DFT results

* orthorhombic Hg$_{3}$ZnSeTe$_{3}$ in Pmm2, No. 25, +2.4% biaxial strain in the (001) plane, other dimensions held: PET-OMAD-S (machine-learned potential) energy relative to the unstrained cell 9.972 meV/atom, mean in-plane stress, positive in tension 2.014 GPa
* orthorhombic scandium ruthenium phosphide (Sc$_{2}$RuP) in Amm2, No. 38: GGA-PBEsol Poisson's ratio (Hill average) 0.332, longitudinal speed of sound in a polycrystal 5.819 km/s, transverse speed of sound in a polycrystal 2.917 km/s, elastic Debye temperature 378.4 K
* monoclinic potassium silver thorium sulfide (K$_{2}$Ag$_{2}$ThS$_{4}$) in C2/m, No. 12, +1.6% uniaxial strain along [100], other dimensions held: HSE calculated smallest direct gap 2.430 eV, energy relative to the unstrained cell 1.543 meV/atom, uniaxial stress, positive in tension 1.196 GPa
* orthorhombic Ti$_{3}$W intermetallic in Amm2, No. 38: PET-OMat-S (machine-learned potential) formation energy 0.03 eV/atom
* MgSb2 in Pna21: r²SCAN electron effective mass 0.46 m_e
* trigonal lithium thioindate (LiInS$_{2}$) in P3m1, No. 156: SOGGA formation energy -0.88 eV/atom
* cubic WZn$_{7}$ intermetallic in Fm$\bar{3}$m, No. 225: r²SCAN density of states within about 0.2 eV of the Fermi level 0.240 states/eV per atom
* rhombohedral Ca$_{4}$N$_{2}$BrI in R$\bar{3}$m, No. 166: optB88-vdW volume 21.4 Å³/atom
* rhombohedral Sr$_{2}$CuGa intermetallic in R3m, No. 160: HISS density of states within about 0.2 eV of the Fermi level 0.650 states/eV per atom
* tetragonal Pb$_{2}$Fe$_{2}$OS$_{2}$F$_{2}$ in I4/mmm, No. 139, -1% biaxial strain in the (001) plane: HISS magnetic moment 0.89 μB/atom
* TiRuCoGa in F-43m: SevenNet-0 (machine-learned potential) lowest optical phonon at the zone centre (negative if imaginary) 113.2 cm⁻¹
* tetragonal TiCuAl$_{2}$ intermetallic in P4/mmm, No. 123: rSCAN (remark: doubtful: it includes the strain energy of another functional's geometry) formation energy -0.41 eV/atom